NiAl in Pmmn by DFT-HSE06 -> calculated band gap 0.00 eV; vs experiment: NiAl (CsCl structure, Pm-3m): band gap 0 eV (metallic, no gap)
HfV2Rh9 in P-3m1 by r²SCAN-L -> density of states within about 0.4 eV of the Fermi level 0.737 states/eV per atom
FeTaCSe2 in P3m1 by rVV10 -> energy of formation -0.36 eV/atom
In3GaSb4 in I-42m by DFT-HSE06 -> mean electron mass 0.02 m_e
YZrIr2Al in I-4m2 by r²SCAN+SOC -> density of states within about 0.2 eV of the Fermi level 0.657 states/eV per atom
IrAlS in Pmn21 by DD-r²SCANH -> calculated band gap 1.12 eV
NaCaLuH6 in P-6 by DFT-PBEsol -> bulk modulus 53 GPa
Hf4CoP in I422 by DFT-PBEsol -> resistivity times mean free path, ρλ (in the basal plane) 19.08 10⁻¹⁶ Ω m², resistivity times mean free path, ρλ (along c) 15.58 10⁻¹⁶ Ω m², Poisson's ratio (Hill average) 0.334, longitudinal speed of sound in a polycrystal 4.175 km/s, transverse speed of sound in a polycrystal 2.085 km/s, elastic Debye temperature 269.8 K
HfAu2Zn in Fm-3m by DFT-PBEsol -> energy of formation -0.46 eV/atom
GePb2Si2C4Sn in P1, +1% uniaxial strain along [001] by DFT-PBEsol -> energy relative to the unstrained cell 0.998 meV/atom, uniaxial stress, positive in tension 1.994 GPa
SrAu in R-3m by DFT-HSE06 -> elastic Debye temperature 116.9 K
Ta2O5 in Cmmm, +1.2% biaxial strain in the (100) plane by vdW-DF-cx -> calculated band gap 2.02 eV; vs experiment: unstrained Ta2O5 (phase not stated): band gap 3.9 eV
Pt2Pd3 in I4/mmm, ε_biax = +1% in the (110) plane by DFT-r2SCAN -> strain normal to the (110) plane -1.503 %
Sn2S3Te in P-3m1 by DD-r²SCANH -> calculated smallest direct gap 1.403 eV
Heusler MnPd2In, ε_biax = +0.75% in the (001) plane by MACE-MPA-0 (machine-learned potential) -> lowest optical phonon at the zone centre (negative if imaginary) 110.6 cm⁻¹
Fr2ZnTe2 in Ibam by DFT-r2SCAN -> lattice constant a 8.014 Å, lattice constant b 15.59 Å, lattice constant c 7.230 Å, density 5.637 g/cm³, mean distance to the nearest neighbour 3.185 Å
Hf2SiO in P63/mmc by MS2 -> density of states within about 0.2 eV of the Fermi level 0.268 states/eV per atom
Mg2NbPd3 in P4/mmm by MACE-MPA-0 (machine-learned potential) -> bulk modulus 118 GPa
Cs2AuAs in Cmcm by TASK -> calculated band gap 1.74 eV
Cu3AlS4 in I-42m by DFT-HSE06 -> volume 18.1 Å³/atom
BaZnGe in P63/mmc, ε_biax = +2.4% in the (0001) plane by DFT (LDA) -> lowest optical phonon at the zone centre (negative if imaginary) 67.17 cm⁻¹
TiNiIn5 in P4/mmm by WC (remark: doubtful: it includes the strain energy of another functional's geometry) -> energy of formation -0.03 eV/atom
K2Li2SeTe in P4mm, uniaxial strain ∥ [110]: -1.2% by DFT (LDA) -> static permittivity 8.2
K5AuO2Se in P4/mmm, lattice fixed to that of K5AuO2Te by HSE03+SOC (remark: without LO-TO splitting) -> top optical phonon 591 cm-1